Computed values

Li7W5O16 [P-1] / r2SCAN+U / ΔEf -2.2 eV/atom
LuPa2O6 [Immm] / r²SCAN / ρ 10.42 g/cc / energy relative to competing phases -2 meV atom⁻¹ / E_coh per atom 7.69 eV/atom / D(EF) 0.31 per eV per atom